| compound | system | functional | remark | isotropic component of the aluminum-27 hyperfine interaction [MHz] | axial part b of the aluminum-27 hyperfine interaction (A∥ = A_iso + 2b) [MHz] |
|---|---|---|---|---|---|
| wurtzite aluminum nitride | substitutional iridium on the aluminum site, charge -2, spin 1, about C3v symmetry, nucleus: Al with 4 N at 1.83 to 1.93 Å, 3.09 Å from the atom with the most spin, mean of 6 alike | r2SCAN on HSE06 geometries | the isotropic part lacks core polarization | -3.15 | 0.62 |